First-principles data

TaScCa2O6 [R-3] by GGA-PBEsol → wavenumber of the lowest-lying optical phonon at the Brillouin zone centre (negative if imaginary) -82.68 cm-1, orientationally averaged electronic relative permittivity ε_r,∞ 4.703, n_avg (long-wavelength limit, mean over directions) 2.169, double refraction (n_e − n_o) -0.016